* CaC2-I (space group I4/mmm), (110) surface, 13.5 Å film: DFT-r2SCAN valence band maximum below the vacuum level 5.2 eV
* GeSb2Se2Te2 (space group R3m, rhombohedral), two-dimensional crystal, 1-layer-thick film: rev-vdW-DF2 (remark: doubtful) valence band maximum below the vacuum level 6.0 eV
* SbAsP2 (space group P1, triclinic), two-dimensional crystal, 1-layer-thick film: HSEsol (remark: doubtful) valence band maximum below the vacuum level 4.2 eV
* YScAlN3 (space group P3m1, trigonal), (11-20) facet, 9.5 Å thick film: DFT-PBEsol valence band maximum below the vacuum level 3.2 eV
* beta-Ge3N4, (0001) facet, 6.2 Å thick film: DFT-PBEsol valence band maximum below the vacuum level 6.2 eV
* Tl2As2TiS6 (space group P-3, trigonal), (10-10) facet, 5.7 Å thick film: DFT-r2SCAN valence band maximum below the vacuum level 5.1 eV
* BiSbSe3, As replacing Bi in a sheet, site fraction 1/7: HSE06@PBE valence band maximum below the vacuum level 5.9 eV
* Zn2STe (space group R3m), (11-20) surface, 4.0 Å film: DFT (LDA) valence band maximum below the vacuum level 6.0 eV